RhCoAl2 [P4/mmm], -0.75% axial strain in the [100] direction by RPBE → density of states within about 0.2 eV of the Fermi level 0.391 states/eV per atom, mean Fermi velocity 3.624 10⁵ m/s, energy relative to the unstrained cell 0.713 meV/atom, uniaxial stress, positive in tension -2.089 GPa
TiNiCuCd [P4mm], on the lattice of TiNiCuZn by PBE → density of states within about 0.2 eV of the Fermi level 0.486 states/eV per atom, mean Fermi velocity 3.829 10⁵ m/s
Li2Zn [P6/mmm] by r2SCAN → density of states within about 0.2 eV of the Fermi level 0.349 states/eV per atom, mean Fermi velocity 9.165 10⁵ m/s, shear modulus (Hill average) 18.81 GPa, Young's modulus (Hill average) 47.16 GPa, elastic constant C11 63.83 GPa, elastic constant C12 15.59 GPa
Sr2HfNbO6 [I4/m] by r2SCAN → density of states within about 0.2 eV of the Fermi level 0.263 states/eV per atom
NbMo3N4 [P2/m] by WC → density of states within about 0.2 eV of the Fermi level 0.479 states/eV per atom
La2RuAlO6 [R-3] by r2SCAN → density of states within about 0.2 eV of the Fermi level 0.421 states/eV per atom, spin polarisation near the Fermi level -99.82 %, largest spin moment on one atom 0.737 μB
MgCu2-type ZrFe2, ε = -2.25% along [110], all other strain components zero by optB88-vdW → density of states within about 0.2 eV of the Fermi level 1.135 states/eV per atom, spin polarisation near the Fermi level -17.80 %, largest spin moment on one atom 1.570 μB [observed: unstrained ZrFe2 (MgCu2 type, Fd-3m): ordered moment 1.56 μB (for Fe)]
TiPdSi2 [P21/m], [001], [010] shear strain component = +2.4% by PBEsol → density of states within about 0.2 eV of the Fermi level 0.333 states/eV per atom, energy relative to the unstrained cell 2.180 meV/atom, shear stress 1.987 GPa
CrNbCSi [R3m], +2% biaxial strain parallel to (0001) by PBEsol → density of states within about 0.2 eV of the Fermi level 0.916 states/eV per atom, mean Fermi velocity 2.501 10⁵ m/s, spin polarisation near the Fermi level -5.88 %, largest spin moment on one atom 0.441 μB, energy relative to the unstrained cell 8.283 meV/atom, mean in-plane stress, positive in tension 5.429 GPa
PdNiGe2 [Pmn21], -2.4% biaxial strain parallel to (010) by PBE → density of states within about 0.2 eV of the Fermi level 0.281 states/eV per atom, energy relative to the unstrained cell 7.509 meV/atom, mean in-plane stress, positive in tension -3.159 GPa
TaSiCSn [Pmm2], -1% axial strain in the [001] direction by PBEsol → density of states within about 0.2 eV of the Fermi level 0.643 states/eV per atom
Fe2PCl, free-standing 2D crystal, -0.5% uniaxial strain along the shortest lattice vector by PBE → density of states within about 0.2 eV of the Fermi level 0.566 states/eV per atom, spin polarisation near the Fermi level -4.39 %, largest spin moment on one atom 2.562 μB, energy relative to the unstrained cell 0.009 meV/atom, uniaxial stress, positive in tension -0.001 N/m
ReSSe [P-3m1] by PBE+D3(BJ) → density of states within about 0.2 eV of the Fermi level 0.640 states/eV per atom, shear modulus (Hill average) 30.52 GPa, Young's modulus (Hill average) 77.28 GPa, elastic constant C11 125.6 GPa, elastic constant C12 4.45 GPa, elastic constant C13 40.92 GPa
HfZr5Au2Ag [Fmm2], (001) in-plane biaxial strain of +4.5%, no out-of-plane cell relaxation by r2SCAN → density of states within about 0.2 eV of the Fermi level 0.530 states/eV per atom, energy relative to the unstrained cell 62.11 meV/atom, mean in-plane stress, positive in tension 9.617 GPa
HfTiC [R3m], (10-10) in-plane biaxial strain of +1.5%, no out-of-plane cell relaxation by PBE → density of states within about 0.2 eV of the Fermi level 0.639 states/eV per atom, mean Fermi velocity 3.056 10⁵ m/s, energy relative to the unstrained cell 6.757 meV/atom, mean in-plane stress, positive in tension 4.568 GPa
TaMoO4, free-standing 2D crystal, biaxial strain ε∥ = +1.5% by LDA+U → density of states within about 0.2 eV of the Fermi level 0.274 states/eV per atom
AgCu5Sb2 [Amm2], +2% biaxial strain parallel to (001) by PBE → density of states within about 0.2 eV of the Fermi level 0.263 states/eV per atom, energy relative to the unstrained cell 2.959 meV/atom, mean in-plane stress, positive in tension 1.423 GPa
HfW2VN2 [P4mm], under 8 GPa by LDA → density of states within about 0.2 eV of the Fermi level 0.419 states/eV per atom
HfZr2TiN4 [C2/m], -1% axial strain in the [001] direction by rev-vdW-DF2 → density of states within about 0.2 eV of the Fermi level 0.377 states/eV per atom
PtTeSe [P3m1] by r2SCAN+rVV10 → density of states within about 0.2 eV of the Fermi level 0.300 states/eV per atom, mean Fermi velocity 5.112 10⁵ m/s
MnFeNi2 [I-4m2], -1.5% axial strain in the [100] direction by PBEsol (remark: not the ground state; doubtful: the cells may be in different spin or electronic states, so their differences needn't come from the stated change) → density of states within about 0.2 eV of the Fermi level 0.952 states/eV per atom, mean Fermi velocity 2.391 10⁵ m/s, spin polarisation near the Fermi level -20.88 %, largest spin moment on one atom 3.023 μB, energy relative to the unstrained cell 6.425 meV/atom, uniaxial stress, positive in tension -1.780 GPa
TaPtS4, free-standing 2D crystal, biaxial strain ε∥ = +4.5% by r2SCAN → density of states within about 0.2 eV of the Fermi level 0.496 states/eV per atom, energy relative to the unstrained cell 40.05 meV/atom, mean in-plane stress, positive in tension 3.600 N/m
MnCoSn4 [I422] by PBEsol (remark: not the ground state) → density of states within about 0.2 eV of the Fermi level 0.726 states/eV per atom, spin polarisation near the Fermi level -34.81 %, largest spin moment on one atom 2.566 μB
NaTl-type LiCd [Fd-3m] by AM05 → density of states within about 0.2 eV of the Fermi level 0.326 states/eV per atom, mean Fermi velocity 10.41 10⁵ m/s, shear modulus (Hill average) 18.20 GPa, Young's modulus (Hill average) 47.53 GPa, elastic constant C11 47.58 GPa, elastic constant C12 37.32 GPa